Simulation summary

Formula & Symmetry & System & Method & Result \\
\hline
dicalcium cuprate (Ca2CuO3) & Immm & - & r2SCAN & specific heat c_v at 298 K 0.645 kJ/(kg K) \\
lanthanum hafnium oxide (La2Hf2O7) & Cmc21 & - & r2SCAN & enthalpy of formation -3.78 eV per atom \\
Au2B2SeS3 & C2 & - & r2SCAN & average electronic permittivity ε_el 9.44 \\
barium terbium palladium oxide (BaTb2PdO5) & P4/mbm & at 600 K & r2SCAN & κ_ph ∥ a 1.7 W/m-K; b-direction phonon thermal conductivity k_ph 1.7 W/m-K; lattice part of the thermal conductivity along c 2.2 W/m-K \\